PBEsol ΔSCF on r²SCAN+rVV10 geometries gives a C atom (in C2H6ClSi; bonded to 3 H and Si; one of 2 alike) of reacted SiMe2Cl2 (split into C2H6ClSi (on Hf and O) and Cl (on Hf)) on hydroxylated m-HfO2(-111) slab with 2.3 singly coordinated and 2.3 bridge-bonded OH groups per nm² of surface (coverage 0.76 per nm²) (remark: its lab check passed, but had no case like this; other products may be lower) a binding energy E_b of the carbon 1s level with respect to the vacuum level of the surface without adsorbates (calibrated to one measured line) of 289.23 eV.

rev-vdW-DF2//r²SCAN+rVV10 gives the etch step *GaF + HF(g) → *GaF-F + H (on 1 O), where F is shared with Ga (HF splitting its H-F bond; once the site has reacted with 1 HF) on β-Ga2O3(010) (clean surface) (1.37 nm² cell) (remark: not checked against measurements; a barrierless path may exist; a higher saddle may lie on the way; a lower path may exist; a surface atom is also pulled from its site; the molecule first splits at other atoms; the saddle covers only a later part of the step; the saddle covers only part of the step; the surface is metastable, as it has a lower form) an E_a (reverse) of 0.15 eV.